When the band of the C-H stretch of CH2 bonded to C and N (the higher in wavenumber of 2 such; one mode per cell) at the reacting site after the step O-H* + O-Hf(NEtMe)3* → (O)2Hf(NEtMe)2* + HNEtMe (earlier: Hf(NEtMe)4 binds at O-H and loses NEtMe as HNEtMe) on amorphous SiO2 with 4.1 OH per nm² (1.5 nm² cell) is calculated with DFT (PBEsol) (remark: not checked against measurements; one small patch, and a learned potential made the glass; the product may have lower forms), the infrared intensity I_⊥ (per cell, field perpendicular to the surface plane) is 0.5 km/mol.

We ran DFT (PBEsol) on the band of the symmetric C-H stretch of CH3 bonded to C (one mode per cell) at the reacting site after the step Si-H* + Si(nPr)(OMe)3 → Si-Si(nPr)(OMe)2* + MeOH on H–Si(100)(2×1) with one Si–H bond per dimer atom (simulation cell of 1.2 nm²) (remark: not checked against measurements; the product may have lower forms; rough, from few k-points) and found that its integrated IR absorption intensity per cell, summed over both in-plane polarisations is 17 km/mol.